Calculated properties

[optB88-vdW//rev-vdW-DF2] Al(N(CH3)2)Br2 adsorbed on Al-terminated Al3Ti(110) (remark: the same calculation in rev-vdW-DF2 missed its lab check on binding energies): harmonic free energy of adsorption at 10 Pa (200 °C) = -1.12 eV, harmonic free energy of adsorption at 10 Pa (300 °C) = -0.83 eV, harmonic free energy of adsorption at 10 Pa (400 °C) = -0.54 eV
[harmonic transition-state theory on RPBE//rev-vdW-DF2] decomposition of the BO adsorbate to B and O adatoms on mixed Al/Rh-terminated RhAl(110): log10 of the forward rate constant in s⁻¹ (200 °C) = -10.7, log10 of the forward rate constant in s⁻¹ (300 °C) = -6.9, log10 of the forward rate constant in s⁻¹ (400 °C) = -4.2, log10 of the backward rate constant in s⁻¹ (300 °C, per site at unit coverages) = 5.7
[RPBE//r2SCAN+rVV10] amorphous InGaZnO4 with 6.9 OH per nm², etch step *In + *OH + HI(g) → *In-I + H2O(g) (HI turning OH into H2O, with its I going to In), 1.16 nm² cell (remark: not checked against measurements; a better way to the gas may need less; no saddle was found; one patch of a glass that a learned potential made; the barrier from the intact adsorbed state is unknown; the surface is metastable, as it has a lower form): overall barrier (largest rise from any state to a later one, desorption included) = 0.14 eV
[r2SCAN+rVV10] freestanding (001) film of orthorhombic TiO₂ (brookite, space group Pbca) with a thickness of 6 cation layers, HF adsorbed on both surfaces at 2 per 50 Å² each, indexed to lattice parameters 9.2, 5.4 and 5.1 Å (remark: not checked against measurements): mean cation Bader charge in cation layer 1 (counted from the surface, mean of both faces) = 2.33 e, mean cation Bader charge in cation layer 2 (counted from the surface, mean of both faces) = 2.35 e, mean cation Bader charge in cation layer 3 (counted from the surface, mean of both faces) = 2.35 e
[PBEsol ΔSCF on r2SCAN+rVV10 geometries] clean Mo(110), C atom (bonded to O and Mo, and to 3 Mo of the surface; C-O 1.25 Å, C-Mo 2.26 Å, C-surface Mo 2.07 to 2.62 Å) of intact adsorbed Mo(CO)6, areal coverage of 0.89 per square nanometer (remark: not checked against measurements; partly dissociated, with a bond stretched by over 18%): core-level C 1s binding-energy shift (relative to C bonded to O and Mo in gaseous hexacarbonylmolybdenum, after adding the adsorbate-free surface's work function) = -3.52 eV
[r2SCAN+rVV10] clean Ru(0001), reaction HfCp2Cl2 → C10H9Cl2Hf* + H* (by C-H scission; HfCp2Cl2 = dichlorobis(cyclopentadienyl)hafnium), cell footprint 1.01 nm² (remark: other bonds change too): C-H distance at the transition state (a bond that the reaction breaks) = 1.47 Å, lower bound on the transition state's imaginary frequency = 827 cm-1, zero-point correction to the transition-state energy (relative to the separated reactants) = -0.23 eV
[r2SCAN+rVV10] AlN(0001) with three NH₂ and one NH₃ per four surface Al atoms, MoOCl4 adsorbed, cell footprint 1.00 nm² (remark: an electron probably moves on adsorption; the adsorbed molecule is an ion; the polar slab has an unscreened field): shortest distance from the molecule's Cl to the surface's H = 2.58 Å, net Bader charge of the adsorbed molecule = -0.47 e
[GGA-PBEsol] In_5 on tetragonal W₂N (β-Mo₂N type), clean (001) surface, energetically preferred 3D or upright adsorption geometry (remark: the surface is metastable, as it has a lower form): shortest In-In distance within the cluster = 2.81 Å, shortest distance to a surface N atom = 2.56 Å, net Bader charge on the cluster = 0.10 e, net Hirshfeld spin moment on the cluster = 0.0 μB, adhesion energy against the free cluster frozen in this shape (positive if bound) = 10.15 eV
[PBE0-D3(BJ)] gas-phase reaction GeH3(SH) → GeH3 + SH: Ge-S distance to the leaving ligand in the reactant = 2.222 Å, total Wiberg-Mayer bond order to the leaving ligand = 0.98, relaxed force constant of the bond that breaks = 217 N/m, Bader charge on the leaving ligand in the reactant = -0.43 e, electronic dissociation energy to unrelaxed fragments = 334 kJ/mol
[HSE] ordered Hf₀.₅Zr₀.₅O₂ [P2₁], B(Hf), alloy with an ordered atomic arrangement (remark: not checked against measurements): lowest stable charge = -1 e
[r²SCAN] wurtzite BeO with 4.17% Zn on the cation sublattice, zero pressure, one Be₄₆Zn₂O₄₈ SQS (remark: not checked against measurements): lattice constant a = 2.715 Å, lattice constant c = 4.409 Å
[r2SCAN+rVV10//rev-vdW-DF2] NH-covered Ni(111), 0.85 nm² of surface per periodic cell (remark: not checked against measurements; the surface itself rearranges; at best metastable in rev-vdW-DF2; its magnetic state may differ from rev-vdW-DF2's): mean formation energy per adsorbate (15.3 per nm², against NH3(g) and H2(g)) = 0.78 eV
[HSE06 on r2SCAN geometries] amorphous indium-gallium oxide (1:2 In:Ga), Ga atom (bonded to 4 O; to 5 O without the defect; 1.75 Å from the defect) at an O vacancy (charge 0; the missing O was bonded to 2 In and 2 Ga; nearest metals Ga at 1.8 Å, In at 1.8 Å, Ga at 2.2 Å, In at 2.8 Å and Ga at 3.5 Å) (remark: such values missed their lab check; a learned potential made the glass; includes a lasting rearrangement of the glass): quadrupole coupling C_Q of ⁷¹Ga = -15.9 MHz
[binary-encounter-Bethe (BEB) theory on Hartree-Fock orbitals with an ωB97M-V threshold] gaseous MoCl(NMe2), name: chloro(dimethylamido)molybdenum (remark: not checked against measurements; Hartree-Fock's electronic state may differ from DFT's): total electron-impact ionization cross section at 8 eV = 0.0664 Å², total electron-impact ionization cross section at 10 eV = 0.376 Å², total electron-impact ionization cross section at 12 eV = 1.05 Å², total electron-impact ionization cross section at 15 eV = 2.90 Å², total electron-impact ionization cross section at 20 eV = 6.36 Å², total electron-impact ionization cross section at 30 eV = 11.2 Å²
[HSE] beta-Ga2O3 [C2/m], Ni on Ga's site, charge 0, spin 1/2, on the Ga site with 6 O at a mean 2.00 Å, about C1 symmetry, nucleus: Ni with 6 O at 1.89 to 2.12 Å, part of the defect and with the most spin (remark: not checked against measurements): quadrupole coupling eQVzz/h of ⁶¹Ni = -48.3 MHz, field-gradient asymmetry η = 0.22
[r2SCAN+rVV10//rev-vdW-DF2] PtO adsorbate on Pt(111) (remark: the same calculation in rev-vdW-DF2 missed its lab check): adsorption energy (negative if bound) = -4.23 eV, formation energy (against Pt(s), H2O(g) and H2(g)) = 2.36 eV
[GGA-PBEsol] Ca-substituted perovskite SrZrO₃ (2 Ca on Sr sites per 8 formula units), disorder modeled by one quasirandom supercell at zero stress (remark: not checked against measurements): energy relative to 0.75 perovskite SrZrO3 + 0.25 perovskite CaZrO3 = 32.8 meV per formula unit
[harmonic transition-state theory on RPBE//rev-vdW-DF2] Langmuir–Hinshelwood reaction HCl(a) + O(a) → OH(a) + Cl(a) on the Si-terminated (011) face of IrSi (Miller indices for b < a < c): log10 of the forward rate constant in s⁻¹ (200 °C, per site at unit coverages) = 11.6, log10 of the forward rate constant in s⁻¹ (300 °C, per site at unit coverages) = 11.9, log10 of the forward rate constant in s⁻¹ (400 °C, per site at unit coverages) = 12.1, log10 of the backward rate constant in s⁻¹ (300 °C, per site at unit coverages) = -8.7
[PBEsol on HSE06 geometries] amorphous HfO2 on amorphous InGaZn4O7, model's only Hf atom bonded to five O in the amorphous HfO2 in a stack (remark: atoms' shifts narrowly missed their lab check; one small model of the interface; the frozen core made Hf's shifts 21% too large in test molecules): initial-state Hf 4f binding-energy shift (relative to the mean line inside the amorphous HfO2) = -0.33 eV
[r2SCAN+rVV10] one Fe atom on free-standing monolayer 1T-HfSe2 with one Se vacancy in the upper face, at the transition state for passing through (remark: the spin state depends on the k-mesh): Hirshfeld moment of Fe = 2.56 μB, net spin moment = 4 μB
[ωB97X-D3(BJ)] gaseous B(SiCl3)Cl2⁻, doublet, anion of: dichloro(trichlorosilyl)borane: Hirshfeld charge on the B atom = -0.16 e, Hirshfeld charge on the trichlorosilyl ligand = -0.42 e, Hirshfeld charge on each lone Cl on the central B = -0.21 e, Hirshfeld spin population on the B atom = 0.48, Hirshfeld spin population on the trichlorosilyl ligand = 0.30, Hirshfeld spin population on each lone Cl on the central B = 0.11
[HISS] interstitial H in amorphous In-Ga-O with an In/Ga atomic ratio of 3/1, S4 (180-atom structural model) (remark: a learned potential made the glass; the activation energy is too high, to judge by measurements; the highest saddle's energy is only estimated): long-range migration barrier from the deepest site (charge +1) = 1.16 eV
[r2SCAN+rVV10] polar orthorhombic (Pca21) ZrO₂ with Ba on 3.12% of the cation sites and compensating vacancies on 1.56% of the O sites, (111) layer strained biaxially by -1%, random alloy modelled by a single Zr₃₁BaO₆₃ SQS, no domain walls, long axis as 1 and polarization direction as 3, fluorite taken as the nonpolar reference (remark: not checked against measurements): elastic constant C11 = 381 GPa, elastic constant C22 = 353 GPa, elastic constant C33 = 348 GPa, elastic constant C23 = 116 GPa, elastic constant C13 = 115 GPa, elastic constant C12 = 148 GPa
[transition-state theory on ωB97M-V//r2SCAN+rVV10] Si(100)-(2×1), with one OH and one H on each dimer, and every OH on the same side of the row, HfCl4 adsorbed, 1.18 nm² cell (remark: not checked against measurements): Arrhenius activation energy of molecular desorption (250 °C) = 1.33 eV, log10 of the rate constant of molecular desorption in s⁻¹ (150 °C) = 1.7, log10 of the rate constant of molecular desorption in s⁻¹ (250 °C) = 4.8, log10 of the rate constant of molecular desorption in s⁻¹ (350 °C) = 6.8, log10 of the rate constant of molecular desorption in s⁻¹ (450 °C) = 8.3